Calculated properties

Ag-substituted NiAl(110) (one Al replaced in the terminating Al/Ni plane) by rev-vdW-DF2 -> height of Ag above the clean surface's top atoms 0.17 Å, displacement of Ag from the lattice site 0.17 Å, distance from Ag to the nearest Ni 2.63 Å, distance from Ag to the nearest Al 2.87 Å, Bader charge of Ag -0.24 e, largest displacement of a host atom 0.14 Å